DFT results

- amorphous oxide with a metal composition of In:Ga:Zn = 3:1:1, Ga atom (bonded to 4 O; 3.82 Å from the defect) (the higher in coupling of 2 such) at interstitial H (charge -1; as a hydroxyl; nearest metals Ga at 2.6 Å, Ga at 2.7 Å, In at 2.7 Å, In at 2.8 Å and In at 3.2 Å): LAK on r²SCAN geometries (remark: such values missed their lab check; a learned potential made the glass; metals trap two of the electrons, and in HSE06 such forms are almost never as stable as charge +1) quadrupole interaction constant C_Q of the ⁷¹Ga nucleus 7.7 MHz
- amorphous InGaO_x (In/Ga = 1/5), Ga atom (bonded to 5 O; 3.45 Å from the defect) at an O vacancy (charge +2; the missing O was bonded to 3 Ga; nearest metals Ga at 2.1 Å, Ga at 2.5 Å, Ga at 2.8 Å, Ga at 3.1 Å and Ga at 3.2 Å): HSE06 on r²SCAN geometries (remark: such values missed their lab check; a learned potential made the glass) quadrupole interaction constant C_Q of the ⁷¹Ga nucleus 25.6 MHz
- amorphous Ga-Zn oxide (Ga:Zn = 1:1), Ga atom (bonded to 4 O; 3.42 Å from the defect) at an O vacancy holding one H (charge -1; as H on metal; the missing O was bonded to 1 Ga and 2 Zn; nearest metals Zn at 1.5 Å, Zn at 2.1 Å, Ga at 2.7 Å, Ga at 2.9 Å and Ga at 3.4 Å): HSE06 on r²SCAN geometries (remark: such values missed their lab check; a learned potential made the glass; metals trap two of the electrons) quadrupole interaction constant C_Q of the ⁷¹Ga nucleus 9.4 MHz
- amorphous oxide with a metal composition of In:Ga:Zn = 3:1:2, Ga atom (bonded to 4 O; 2.58 Å from the defect) at an O vacancy holding two H (charge +2; as one H on metal and a hydroxyl; the missing O was bonded to 1 In and 2 Zn; nearest metals Zn at 1.9 Å, Zn at 2.0 Å, In at 2.1 Å, In at 3.3 Å and Ga at 3.4 Å): HSE06 on r²SCAN geometries (remark: such values missed their lab check; a learned potential made the glass; the sign means little, as η is near 1) quadrupole interaction constant C_Q of the ⁷¹Ga nucleus 11.4 MHz